compound; space group; functional; r²SCAN bandgap including SOC [eV]; measured
trigonal PaPdGeH; P3m1, #156; r²SCAN+SOC; 0.12; -
Li5AlS4; P21/m; r²SCAN+SOC; 4.20; -
orthorhombic AlSiP3; Pnma, #62; r²SCAN+SOC; 0.52; -
hexagonal Cs2Mo3O9(TeO3); P63, #173; r²SCAN+SOC; 2.94; -
monoclinic ZrBr2Cl6; C2/c, #15; r²SCAN+SOC; 2.39; -
Na9LaSi4S12; C2; r²SCAN+SOC; 2.88; -
monoclinic AlSe; C2/m, #12; r²SCAN+SOC; 1.56; -
triclinic C32H32Br2N4Pd; P-1, #2; r²SCAN+SOC; 2.48; -
ThPaSbN2; I4mm; r²SCAN+SOC; 0.20; -
monoclinic LaPO4; -; r²SCAN+SOC; 5.34; band gap 8.7 eV
NASICON-type Na4Hf2Ge3O12; -; r²SCAN+SOC; 4.44; -
C13H14O4; P-1; r²SCAN+SOC; 4.69; -
Sr4PdIr2O9; P1; r²SCAN+SOC; 0.65; -
trigonal KRhRuCl6; P312, #149; r²SCAN+SOC; 0.96; -
tetragonal K2TeBr4; I4/mmm, #139; r²SCAN+SOC; 1.92; -
tetragonal Cs2CaBr4; I4/mmm, #139; r²SCAN+SOC; 5.06; -